Computed values

Q: What does TASK give for an O vacancy near the interface of amorphous SiO2 on β-Ga2O3(-201) (5.8 Å into the amorphous SiO2 from interface 2, at a site bonded to 2 Si) (remark: one site in one model; not converged with the cell's size; the same calculation in HSE06 missed its lab check)?
A: The thermodynamic transition level ε(+2/0) relative to the β-Ga₂O₃ VBM is 1.40 eV.

Task: estimate the DFT-r2SCAN result for N on O's site near the interface of amorphous Al2O3 on β-Ga2O3(-201) (at a depth of 5.9 Å inside the β-Ga₂O₃, measured from interface 1) (remark: one site in one model; the same calculation in HSE06 missed its lab check).
Answer: thermodynamic transition level ε(0/-1) relative to the β-Ga₂O₃ VBM 0.91 eV